Computed values

| Formula | Symmetry | Method | Remark | ΔE_mix vs. Fm3̄m AlN and Fm3̄m GaN [meV per atom] |
|---|---|---|---|---|
| ordered Al₀.₅Ga₀.₅N | P4/mmm, no. 123 | WC | doubtful: it includes the strain energy of another functional's geometry | 34.95 |